cubic Ta₃Ti in Fm3̄m, (110)-oriented surface, film thickness 4.7 Å; optB88-vdW; work function φ: 4.1 eV
monoclinic TaMo₃Se₈ in Cm, 2D sheet, 2 monolayers; rVV10; work function φ: 5.5 eV
L11 PtCu, (112̄0)-oriented surface, film thickness 6.8 Å; DFT-r2SCAN; work function φ: 4.6 eV
Sb, (0001)-cut slab, thickness of about 7 Å, with substitution of the outermost Sb by Sn; revPBE; work function φ: 4.2 eV
ZrTaS2Se2 in Pm, sheet, 3 layers; DFT (LDA) (remark: doubtful); work function φ: 5.4 eV
AlB2-type ThAl₂, (112̄0)-oriented surface, film thickness 8.8 Å; BLYP; work function φ: 3.7 eV
monoclinic ReWS₄ in Pm, 2D sheet, 1-layer; PBE+D3(BJ); work function φ: 4.4 eV
fcc Cu, (110)-oriented surface, film thickness 19.3 Å; DFT-PBE; work function φ: 4.3 eV [observed: work function = 4.7 eV (fcc, (110) face)]
hexagonal VSnH in P6̄m2, (112̄0)-oriented surface, film thickness 6.5 Å; revPBE; work function φ: 3.8 eV
LaPtGe in I41md, (110) surface, 4.6 Å film; DFT-PBE; work function φ: 3.0 eV
tetragonal FeGa₃ in P4₂/mnm, (100)-oriented surface, film thickness 12.4 Å; DFT-PBE (remark: doubtful); work function φ: 4.2 eV
Fe2SeTe in P4/nmm, sheet, 1 layer; PBE+D3(BJ) (remark: doubtful); work function φ: 4.2 eV